Computed values

crystal  symmetry  case  theory  remark  result
α-Al2O3 (0001) (hydroxylated, bridging OH: 15.3 nm⁻²)  -  Ta atom (bonded to 5 F, and to O of the surface) of intact adsorbed TaF5, at a coverage of 0.73/nm²  r2SCAN on r2SCAN+rVV10 geometries  a bond of the surface opens  ground-state Bader charge of Ta 3.15 e
an extra Ta atom in amorphous Ti42Si8N50  -  relaxed from the largest voids, mean over sites  r²SCAN  a learned potential made the glass  atoms-in-molecules (AIM) charge on Ta at the saddle of the easiest diffusion jump 1.72 e; VB(Ta) at the TS of the lowest-Ea hop 14.2 Å^3; on-site magnetic moment of tantalum at the saddle point of the lowest-activation-energy hop 0.0 μ_B; first-neighbor distance of Ta at the saddle of the hop with the lowest activation energy 2.00 Å
adsorbate-free cubic-phase TaN(100) with structural distortion  -  surface Ta atom (bonded to 5 N, and to O of the adsorbate; 0.1 Å below the adsorbate-free surface's top heavy atom) beside reacted N2O (split into N2 (on Ta) and O (on Ta)), at a coverage of 0.65/nm²  r2SCAN on r2SCAN+rVV10 geometries  the thin slab distorts; the surface is metastable, as it has a lower form; other products may be lower  ground-state Bader charge of Ta 2.45 e; QTAIM charge of Ta in the presence of the core hole, including the hole's charge 2.07 e
additional tantalum atom in the amorphous TaC matrix  -  largest-void insertion with ionic relaxation, mean of the per-site values  r²SCAN  a learned potential made the glass  atoms-in-molecules (AIM) charge on Ta at the saddle of the easiest diffusion jump 1.36 e; VB(Ta) at the TS of the lowest-Ea hop 14.6 Å^3; on-site magnetic moment of tantalum at the saddle point of the lowest-activation-energy hop 0.0 μ_B; first-neighbor distance of Ta at the saddle of the hop with the lowest activation energy 2.12 Å
substitutional tantalum on an ruthenium site in a-Ru50Ta50  -  averaged over the different sites  r²SCAN  a learned potential made the glass  net atomic charge of Ta from Bader analysis 0.74 e; Bader volume of Ta 14.7 Å^3; local moment on the Ta atom 0.0 μ_B; minimum interatomic distance to Ta 2.52 Å
clean Ta(110) surface  -  surface Ta atom (bonded to 10 Ta, and to Cl and Al of the adsorbate; 0.1 Å above the adsorbate-free surface's top heavy atom) beside reacted AlCl3 (split into Al (on Ta) and 3 × Cl (on Ta)), at a coverage of 0.81/nm²  r2SCAN on r2SCAN+rVV10 geometries  other products may be lower  ground-state Bader charge of Ta 0.09 e; QTAIM charge of Ta in the presence of the core hole, including the hole's charge -0.72 e
adsorbate-free (111) surface of CoSi2 with Si/Co/Si as its top three atomic layers  -  Ta atom (bonded to 5 Cl, and to Co and 3 Si of the surface) of intact adsorbed TaCl5, at a coverage of 0.91/nm²  r2SCAN on r2SCAN+rVV10 geometries  at best metastable, as a reacted form is lower  ground-state Bader charge of Ta 2.17 e; QTAIM charge of Ta in the presence of the core hole, including the hole's charge 1.65 e; adsorbate's uptake of Bader electrons in response to core ionisation (overstates the charge transfer) 1.24
substitutional tantalum on an copper site in a-Cu50Ta50  -  averaged over the different sites  r²SCAN  a learned potential made the glass  net atomic charge of Ta from Bader analysis 0.24 e; Bader volume of Ta 15.7 Å^3; local moment on the Ta atom 0.0 μ_B; minimum interatomic distance to Ta 2.50 Å
TaN(001)–amorphous Al2O3–TaN(001) junction with O added at an areal density of 4.8 nm⁻²  -  Ta atom (bonded to 1 O at 1.85 Å and 5 N at 2.06 to 2.31 Å; in the electrode's outer plane) in a stack  r²SCAN  one small model of the interface; the stack has a lower, rebuilt form  ground-state Bader charge of Ta 2.49 e
an extra Ta atom in amorphous W2N  -  relaxed from the largest voids, mean over sites  r²SCAN  a learned potential made the glass  net atomic charge of Ta at its resting site from Bader analysis 1.71 e; atoms-in-molecules (AIM) volume of Ta at its stable site 12.2 Å^3; μ(Ta) at the equilibrium site 0.0 μ_B; shortest Ta–X distance (X = any atom), relaxed geometry 2.03 Å
one Ta atom on free-standing monolayer 1H-WSe2 with O in place of one Se of the upper face  -  where it lands from above  r2SCAN+rVV10  -  net atomic charge of Ta from Bader analysis 1.28 e; atomic moment of tantalum by Hirshfeld analysis 1.11 μ_B; total spin moment M_tot 1 μ_B; shortest Ta–O interatomic distance 1.86 Å; shortest Ta–W interatomic distance 2.54 Å; shortest Ta–Se interatomic distance 2.56 Å
dehydrated amorphous SiO2 surface exposing strained silicon atoms and bearing 1.4 free OH groups per square nanometer  -  Ta atom (in C8H24N4Ta; bonded to 4 N, and to O of the surface) of reacted Ta(NMe2)5 (split into C8H24N4Ta (on O) and C2H6N (on Si)), at a coverage of 0.69/nm²  r2SCAN on r2SCAN+rVV10 geometries  one small patch, and a learned potential made the glass; the surface is metastable, as it has a lower form; other products may be lower  ground-state Bader charge of Ta 2.59 e; QTAIM charge of Ta in the presence of the core hole, including the hole's charge 2.32 e; adsorbate's uptake of Bader electrons in response to core ionisation (overstates the charge transfer) 0.19
pristine TaC (100) facet  -  surface Ta atom (bonded to 5 C; 0.2 Å below the surface's top heavy atom; one of 13 alike)  r2SCAN on r2SCAN+rVV10 geometries  -  ground-state Bader charge of Ta 1.89 e; QTAIM charge of Ta in the presence of the core hole, including the hole's charge 1.36 e
additional tantalum atom in the amorphous Ta50N32O18 matrix  -  largest-void insertion with ionic relaxation, mean of the per-site values  r²SCAN  a learned potential made the glass  atoms-in-molecules (AIM) charge on Ta at the saddle of the easiest diffusion jump 2.09 e; VB(Ta) at the TS of the lowest-Ea hop 13.1 Å^3; on-site magnetic moment of tantalum at the saddle point of the lowest-activation-energy hop 0.0 μ_B; first-neighbor distance of Ta at the saddle of the hop with the lowest activation energy 1.94 Å
RuAl  Pm-3m  Ta on Al's site at the antiphase boundary on (112), with a shift of 1/2[11-1], after sliding sideways from the ideal structure  r²SCAN  -  Bader charge of Ta at the site nearest the fault plane 1.00 e; shortest interatomic distance from Ta at the site adjacent to the fault plane (closest site) 2.542 Å; Bader charge on Ta in the bulk-like region far from the fault 1.43 e; Ta nearest-neighbour distance far from the fault plane 2.616 Å; defect relaxation volume away from the fault, in the bulk-like region 5.3 Å^3
metal-insulator-metal stack (monoclinic HfO2(001), TaN(001) electrodes)  -  Ta atom (bonded to 4 N at 2.12 to 2.25 Å and 1 O at 2.28 Å; in the electrode's outer plane) in a stack  r²SCAN  one small model of the interface; the stack has a lower, rebuilt form  ground-state Bader charge of Ta 1.61 e
single Ta atom on free-standing monolayer 1H-MoS2 with a V_MoS3 vacancy complex (one Mo and three neighbouring S, cut from the upper face)  -  in its adsorbed configuration, reached from the upper face  r2SCAN+rVV10  -  net atomic charge of Ta from Bader analysis 1.36 e; atomic moment of tantalum by Hirshfeld analysis 0.07 μ_B; total spin moment M_tot 1 μ_B; shortest Ta–S interatomic distance 2.35 Å; shortest Ta–Mo interatomic distance 2.99 Å
AlRh  Pm-3m, #221  tantalum on an aluminum site at an antiphase domain boundary lying on (110), R = 1/2[1-11], after in-plane sliding away from the ideal structure  r²SCAN  -  Bader charge of Ta at the site nearest the fault plane 1.46 e; shortest interatomic distance from Ta at the site adjacent to the fault plane (closest site) 2.545 Å; Bader charge on Ta in the bulk-like region far from the fault 1.54 e; Ta nearest-neighbour distance far from the fault plane 2.604 Å; defect relaxation volume away from the fault, in the bulk-like region 7.5 Å^3
Ir  Fm-3m, #225  Ta substituting for Ir at the unstable stacking fault for 1/6[11-2] slip on (111)  r²SCAN  -  Bader charge of Ta at the site nearest the fault plane 1.76 e; shortest interatomic distance from Ta at the site adjacent to the fault plane (closest site) 2.671 Å; Bader charge on Ta in the bulk-like region far from the fault 1.76 e; Ta nearest-neighbour distance far from the fault plane 2.712 Å; defect relaxation volume away from the fault, in the bulk-like region 2.8 Å^3
clean Ru(0001) surface  -  Ta atom (in Cl4Ta; bonded to 4 Cl, and to 2 Ru of the surface) of the adsorbed product of the step TaCl5 → TaCl4* + Cl*, at a coverage of 0.99/nm²  r2SCAN on r2SCAN+rVV10 geometries  the product may have lower forms  ground-state Bader charge of Ta 1.91 e; QTAIM charge of Ta in the presence of the core hole, including the hole's charge 1.42 e; adsorbate's uptake of Bader electrons in response to core ionisation (overstates the charge transfer) 1.26
single Ta atom on freestanding pristine hexagonal bilayer SiO2  -  as adsorbed  r2SCAN+rVV10  -  net atomic charge of Ta from Bader analysis 0.10 e; atomic moment of tantalum by Hirshfeld analysis 2.84 μ_B; total spin moment M_tot 3 μ_B; shortest Ta–O interatomic distance 2.38 Å
single Ta atom on suspended single-layer 1H-MoSe2 with one V_Se in the top face  -  adatom binding site reached from the lower side  r2SCAN+rVV10  -  net atomic charge of Ta from Bader analysis 0.77 e; atomic moment of tantalum by Hirshfeld analysis 3.15 μ_B; total spin moment M_tot 3 μ_B; shortest Ta–Se interatomic distance 2.59 Å
Al2Cu  I4/mcm, #140  Ta replacing Cu (Ta_Cu)  r²SCAN  -  q_Bader(Ta) -1.49 e; atomic magnetic moment of tantalum 0.0 μ_B; relaxation volume 15.2 Å^3; d_min(Ta-Cu) 2.48 Å; d_min(Ta-Al) 2.66 Å
O(2×1)/Mo(110) with threefold-hollow adsorption at θ_O = 0.5  -  Ta atom (in C8H24N4Ta; bonded to 4 N, and to 2 O of the surface) of reacted Ta(NMe2)5 (split into C8H24N4Ta (on Mo and O) and C2H6N (on Mo)), at a coverage of 0.89/nm²  r2SCAN on r2SCAN+rVV10 geometries  other products may be lower  ground-state Bader charge of Ta 2.60 e; QTAIM charge of Ta in the presence of the core hole, including the hole's charge 2.21 e; adsorbate's uptake of Bader electrons in response to core ionisation (overstates the charge transfer) 0.98